Calculated properties

Pt3PdSi4 (Pm) by PBE (remark: doubtful: it includes the strain energy of another functional's geometry) -> formation enthalpy -0.6 eV/atom
SiC (P-6m2) by r²SCAN (remark: doubtful: it includes the strain energy of another functional's geometry) -> formation enthalpy 1.1 eV/atom; vs experiment: SiC (phase not stated): formation enthalpy -67 kJ/mol (298 K)
ZrSnS₄, 2D form by PBEsol -> formation enthalpy -0.9 eV/atom
RbLiClBr (R3m, #160) by RPBE -> formation enthalpy -1.7 eV/atom
Li₂AgAl (Fm3̄m, #225) by r²SCAN -> formation enthalpy -0.1 eV/atom
InGaAl₂O₆ (R3, #146) by SevenNet-l3i5 (machine-learned potential) -> formation enthalpy -2.3 eV/atom
spinel ZnFe2O4 (Fd-3m), spins ferromagnetic by r²SCAN (remark: doubtful: it includes the strain energy of another functional's geometry) -> formation enthalpy -1.6 eV/atom; vs experiment: ZnFe2O4 (Fd-3m): formation enthalpy -1171.6 kJ/mol (298 K)
Au₉InSn₂ (P2, #3) by PBE (remark: doubtful: it includes the strain energy of another functional's geometry) -> formation enthalpy 0.0 eV/atom